Computed values

According to r²SCAN+rVV10//rev-vdW-DF2, RuF on B-precovered Ru(0001) (23.6 B/nm²) (cell cross-section 1.02 nm^2) (remark: the same calculation in rev-vdW-DF2 missed its lab check on clean surfaces; the layer has a lower arrangement that the search missed; the search may have missed a lower arrangement of the layer) has an energy of formation from Ru(s), HF(g) and H2(g) of -1.06 eV and an adsorption energy difference from the bare surface (positive if weaker) of -1.24 eV.